crystal; symmetry; functional; energy relative to the wurtzite structure [meV/atom]
BN; F4̄3m; non-SCC DFTB (tight binding); -18.24